Computed values

r2SCAN run on a-InZnO (In:Zn = 5:1), O atom (bonded to 4 In; 3.94 Å from the defect) at interstitial H (charge +1; as a hydroxyl; nearest metals In at 2.5 Å, In at 2.6 Å, In at 2.7 Å, In at 2.8 Å and Zn at 2.9 Å) (remark: not checked against measurements; a learned potential made the glass; without the cell's charged background, about 0.2 eV higher per unit of positive charge; with the core hole its sign may differ) finished: initial-state O 1s binding energy relative to the average for oxygen in the defect-free film = 0.35 eV, O 1s binding energy shift in the initial-state approximation, relative to the same atom without the defect = 0.14 eV
RPBE on r²SCAN geometries run on AuAl2 in Fm-3m, dissolved Nb, rich limits set by the pure elements or spontaneous vacancies, ignoring other compounds (remark: the same calculation in r2SCAN missed its lab check) finished: activation energy for Al-vacancy-mediated diffusion at equilibrium under Au-rich conditions, referenced to the most stable site = 1.74 eV, equilibrium activation energy Q for diffusion via Al vacancies in the Al-rich limit, measured from its lowest-energy site = 2.37 eV